Computed values

Compound, Space group, Theory, Directionally averaged hole effective mass (harmonic mean) [m_0]
orthorhombic ordered Sn₀.₂₅Si₀.₇₅O₂, Immm, DFT (LDA), 1.354